First-principles data

- Si$_2$H$_6$* + I* → SiH$_3$SiH$_2$* + HI* on the Si-terminated HfSi(210) surface (b < c < a): optB88-vdW//rev-vdW-DF2 (remark: not checked against measurements; an adsorbate has partly split) energy of reaction with all species adsorbed separately 1.19 eV
- bare bixbyite In2O3(111), surface In atom (bonded to 5 O, and to O of the adsorbate; 1.2 Å below the adsorbate-free surface's top heavy atom; one of 2 alike) beside intact adsorbed hexafluoroacetylacetone (enol), coverage 0.56 per nm²: HSE06 ΔSCF on r²SCAN+rVV10 geometries (remark: its lab check passed, but had no case like this) XPS chemical shift of In 3d5/2 from the substrate component 0.13 eV
- substitutional C on Si sites at the MoSi$_2$(110)/TaN(0001) interface (tetragonal MoSi$_2$, N-terminated WC-type TaN), one solute atom per 0.71 nm², matched at 4:9 surface cells, rotated by 0.1°, TaN strained by 2.8% and 2.5%: r2SCAN meta-GGA (remark: not checked against measurements; an idealized interface, with no sites tried inside the TaN; the fracture surfaces are metastable; the host has moments that may be an artifact) segregation energy at the TaN fracture surface relative to substitutional solute in bulk MoSi$_2$ (negative if favourable) -0.53 eV
- disilicon dinitride oxide (space group Cmc2$_1$), pair made of a B atom occupying a Si lattice site and a N-on-O antisite defect, charge -1, spin 1/2, about C1 symmetry, nucleus: Si with 4 N at 1.69 to 1.75 Å, 1.69 Å from the atom with the most spin: HSE06 hybrid DFT spin density integrated over the atom's Voronoi cell 0.015 electrons, s-orbital spin population in the atom's PAW sphere -0.004 electrons, local p-channel spin population (PAW-sphere projection) -0.006 electrons, d-orbital spin population in the atom's PAW sphere 0.012 electrons
- the reaction Mo(OH)Cl4* → MoCl4* + OH* on Si-terminated Mo5Si3(110): harmonic transition-state theory on r²SCAN+rVV10//rev-vdW-DF2 (remark: the same calculation in rev-vdW-DF2 missed its lab check on barriers; a bond is so stretched that an adsorbate may be little more than its pieces) log10 of the reverse rate constant in s⁻¹ at 300 °C, per site at unit coverages 6.5
- hydroxyl-terminated monoclinic HfO$_2$(-111) with 2.3 terminal and 2.3 bridged OH per nm², band of the bend of OH bonded to two Hf (the 3rd highest in wavenumber of 3 such; one mode per cell) at the reacting site after the step O-H* + HfCl4 → O-HfCl3* + HCl, 1.3 nm² cell: r²SCAN+rVV10 (remark: such values missed their lab check in r2SCAN+rVV10; the product may have lower forms) ω$_{harm}$ 780 cm^-1
- gas-phase ligand-exchange reaction Pt(CH$_2$CHCH$_2$)$_2$ + Si$_2$H$_6$ → PtH(CH$_2$CHCH$_2$) + CH$_2$CHCH$_2$SiH$_2$SiH$_3$: PW6B95-D3(BJ)//ωB97X-D3(BJ) (remark: not checked against measurements) 298 K reaction enthalpy 107.5 kJ/mol
- bilayer of GaSe-type GaInS2 (S-Ga-In-S from the bottom) on PtSe2 in AbC BccB stacking, sites lettered from the bottom, anions in capitals, strained to a common lattice: rev-vdW-DF2 (remark: not checked against measurements) electrostatic potential step Δφ across the slab (vacuum above minus below) -310.8 mV, wavenumber of the rigid-layer shear mode 13.1 cm^-1, interlayer breathing mode of rigid layers 27.0 cm^-1
- dissociation of adsorbed Ir(hfac)(CO)$_2$ into adsorbed Ir(CF$_3$C(O)CC(CF$_3$)O)(CO)$_2$ and adsorbed H on Ir(211) carrying 5.5 preadsorbed CH$_3$ per nm², 1.82 nm² cell, hfac: hexafluoroacetylacetonate: RPBE//rev-vdW-DF2 (remark: the reactant is unbound in this method, so this means little) forward activation barrier from the adsorbed reactant 0.48 eV
- aqueous oxidation of the Si-P bond of Si(OH)3-PH2 (a cluster model of phosphorus-doped silicon) by HO2⁻, 3 further explicit waters, etchant at 1 mol/L, multistep oxidation: PBE0-D3(BJ)/SMD//B3LYP-D4 (remark: this method missed its lab check) Gibbs free energy of association of the separated reactants into the reactant complex at 25 °C -23.1 kJ/mol, Gibbs free energy change at 25 °C from the separated reactants to transition state 1 (Si-O bond-forming step) 23.8 kJ/mol, relative Gibbs energy of intermediate 1 (adduct, 25 °C, separated reactants = 0) 5.9 kJ/mol, G$_{rel}$(TS2) at 25 °C (Si–P bond rupture, isolated reactants = 0) 21.2 kJ/mol, G(INT2) − G(separated reactants) at 25 °C (bond broken, new group on the center) -16.2 kJ/mol, Gibbs free energy of TS3 relative to separated reactants, P-O bond formation with O-O cleavage, at 25 °C 26.4 kJ/mol
- zinc-blende boron nitride, pair made of an O atom occupying a N lattice site and a missing B atom, charge +1, spin 3/2, about C3v symmetry, nucleus: O with 3 B at 1.55 Å, part of the defect, 2.81 Å from the atom with the most spin: r²SCAN on HSE06 geometries (remark: a state with opposed spins is lower; not HSE06's ground state) oxygen-17 quadrupole coupling constant (QCC) 6.08 MHz, spin density integrated over the atom's Voronoi cell 0.064 electrons
- purple gold (space group Fm-3m), vacancy-assisted Sb migration, on Al's site, paired with a vacancy of Al: PBEsol on r²SCAN geometries (remark: the same calculation in r2SCAN missed its lab check) Q at fixed vacancy concentration 0.54 eV
- pristine β-Si$_3$N$_4$(0001), surface Si atom (bonded to 3 N, and to F of the adsorbate; 0.2 Å below the adsorbate-free surface's top heavy atom; one of 3 alike) beside reacted NF3 (split into N (on N) and 3 × F (on Si)), coverage 0.67 per nm²: HSE06 ΔSCF on r²SCAN+rVV10 geometries (remark: its lab check passed, but had no case like this; the surface is metastable, as it has a lower form; other products may be lower) Si 2p3/2 BE (vs. E$_{vac}$ of the adsorbate-free surface, one-point calibration to experiment) 107.37 eV, XPS chemical shift of Si 2p3/2 from the substrate component 0.56 eV
- dititanium nitride (space group P4$_2$/mnm), Cl trapped at a vacancy of N, Cl next to 6 Ti, including the vacancy's formation, Cl taken from Cl2 gas, removed N referred to the pure element: r²SCAN+rVV10 on rescaled r²SCAN geometries (remark: not checked against measurements) solution energy E$_{sol}$ excluding zero-point energy 4.13 eV, heat of solution with the ZPE correction calculated in r2SCAN 4.19 eV
- tetragonal magnesium fluoride, Fe interstitial: HSE06 hybrid DFT (remark: a lower state may be missing; less sure for a partly filled d or f shell; the host's gap may be too narrow; the guest may have taken a host atom's site; this method missed its lab check) ε(+/−) − E$_v$ 8.19 eV, E$_c$ − ε(+/−) 1.28 eV
- zinc-blende ZnS (space group F-43m), Na on Zn's site next to a vacancy of S, charge +1: r2SCAN meta-GGA mean Bader charge on 3 S atoms at 3.2 Å from the defect centre -1.01 e, mean Bader charge on 3 Zn atoms at 3.4 Å from the defect centre 0.89 e, mean Bader charge on 6 S atoms at 3.9 Å from the defect centre -0.94 e, mean Bader charge on 3 S atoms at 4.6 Å from the defect centre -0.93 e
- diamond-cubic Ge (space group Fd-3m), Cd on Ge's site, at the measured lattice, charge 0, spin 1, about C3v symmetry, nucleus: Ge with 4 Ge at 2.41 to 2.45 Å, 2.41 Å from the atom with the most spin, mean of 3 alike: HSE06 hybrid DFT (remark: probably depends on the cell's size; sensitive to the k-mesh; the isotropic part lacks core polarization) a$_{iso}$(⁷³Ge) 1.43 MHz, ⁷³Ge dipolar hyperfine constant T (A∥ = a$_{iso}$ + 2T) -0.31 MHz
- Ni$_2$Al$_3$ (space group P-3m1), Al vacancy migration, self-diffusion, rich limits set by the pure elements or spontaneous vacancies, ignoring other compounds: PBEsol on r²SCAN geometries (remark: the same calculation in r2SCAN missed its lab check; diffusion in real samples may be far faster) activation energy of diffusion with equilibrium vacancies, Ni-rich 2.67 eV, activation energy of diffusion with equilibrium vacancies, Al-rich 3.70 eV
- Be-doped layered hexagonal ZnO (25% of cation sites, layers held flat), clamped to the wurtzite phase's (0001) plane at 0% biaxial strain, one quasi-random Zn36Be12O48 cell: HSE06 on r²SCAN+rVV10 geometries (remark: this method missed its lab check) calculated electronic band gap (counting any defect levels) 3.50 eV
- hydroxylated anatase TiO2(001), with 4.7 terminal OH per nm², O atom (in C2H3O2; bonded to C; accepting 2 H bonds from O) of the adsorbed product of the step OH* + AcOH → OAc* + H2O, coverage 0.78 per nm²: PBEsol ΔSCF on r²SCAN+rVV10 geometries (remark: not checked against measurements; the real surface's full reconstruction is left out; the product may have lower forms) O 1s BE shift (reference: O attached to C in AcOH vapor) -0.88 eV
- aluminum nitride, pair made of a Ga atom occupying an Al lattice site and a S atom occupying a N lattice site, in its lowest form at each charge: HSE06 hybrid DFT (remark: not checked against measurements) ε(0/-1) − E$_{VBM}$ at ΔV/V = -1.5% (hydrostatic) 5.333 eV, ε(0/-1) − E$_{VBM}$ at ΔV/V = +1.5% (hydrostatic) 5.196 eV, ε(0/-1) − E$_{VBM}$ at -2% biaxial (001) strain 5.523 eV, ε(0/-1) − E$_{VBM}$ at +2% biaxial (001) strain 4.963 eV, ε(0/-1) − E$_{VBM}$ for the lowest-energy orientation under [100] uniaxial stress at -1% strain 5.320 eV, ε(0/-1) − E$_{VBM}$ for the lowest-energy orientation under [100] uniaxial stress at +1% strain 5.213 eV
- zinc(II) oxide, pair made of an Ag atom occupying a Zn lattice site and a Ga atom occupying a Zn lattice site, in its lowest form at each charge: DD-r²SCAN (remark: not checked against measurements) algebraically smallest eigenvalue of P$_{ij}$, the elastic dipole tensor, in the +1 charge state with E$_F$ at the valence-band edge (positive if the crystal expands) 3.1 eV, intermediate principal component of the defect elastic dipole in charge state +1, Fermi energy at the valence-band maximum, positive for a defect that expands the host 7.0 eV, P$_{max}$(q = +1, E$_F$ = E$_{VBM}$), largest eigenvalue of the elastic dipole tensor (positive = expansion) 10.7 eV
- tantalum mononitride (space group P-62m), S$_{i}$ migration, at rest S takes a site of N and pushes that atom out, in the slowest direction, within the (001) plane: RPBE + harmonic transition-state theory on rescaled r²SCAN geometries and vibrations (remark: not checked against measurements; the small cell strains the interstitial, raising its energy; the small cell strains the saddle, raising its energy; one saddle of the network is mostly a move of host atoms, with an assumed prefactor; a lower path may have been missed; most of the impurity would be trapped at vacancies, so a measured diffusivity would be lower) log10 diffusivity (m²/s, T = 100 °C) -71.5, log10 diffusivity (m²/s, T = 400 °C) -42.5, log10 diffusivity (m²/s, T = 800 °C) -29.1, diffusion E$_a$ (local Arrhenius slope, 400 °C) 4.81 eV, log10 of the diffusion pre-exponential factor D$_0$ (m²/s) at 400 °C -6.5
- bare Mo(110) surface, Co atom (in C11H10Co2O5; bonded to 4 C and Co, and to Mo of the surface) of the adsorbed product of the step CCTBA → CO* + C11H10Co2O5* (CCTBA dissociates at its Co-C bond), coverage 0.89 per nm²: r²SCAN ΔSCF on r²SCAN+rVV10 geometries (remark: its lab check passed, but had no case like this; its calibration, in a metal, may not carry over; the product may have lower forms; less sure for a transition metal in a compound) Co 2p3/2 BE (vs. E$_F$, one-point calibration to experiment) 779.24 eV